Simulation summary

Calculations on NbSeTe in No. 59 with r2SCAN+D4 yield an energy above the lowest-energy combination of other phases of 10 meV/atom and a DOS at the Fermi level of 0.59 per eV per atom.
With r2SCAN+U, we obtain for CdCrF5Ga in No. 47 an energy above the lowest-energy combination of other phases of 282 meV/atom.
With r2SCAN+D4, we obtain for N2S3Cl2 (thiodithiazyl dichloride) in No. 4 an energy above the lowest-energy combination of other phases of 315 meV/atom.
With r²SCAN, we obtain for Li2Mg5Ni3O10 in No. 2 an energy above the lowest-energy combination of other phases of 32 meV/atom and an E_coh of 4.91 eV atom⁻¹.